Compound & Space group & Case & Theory & Result \\
\hline
AgCuHgSiSe$_4$ & Pc & - & r²SCAN+rVV10 & magnetic moment 0.00 μ_B/atom \\
Pt$_6$ZnIn & P4/mmm & - & r2SCAN & density 18.12 g/cc; decomposition energy (negative if stable) 6 meV atom⁻¹; E$_{coh}$ 5.14 eV/atom; DOS(E$_F$) 0.80 per eV per atom \\
NdCo2Ga3 & Cmcm & (100) surface & RPBE & adsorption energy of intact NH$_3$ (RPBE) -0.62 eV \\
luzonite-type In$_{0.25}$Ga$_{0.75}$N & - & - & a search for surface states (r²SCAN) & calculated extent of unoccupied surface states into the band gap 0.00 eV; calculated extent of occupied surface states into the band gap 0.12 eV; calculated total extent of surface states into the band gap 0.12 eV \\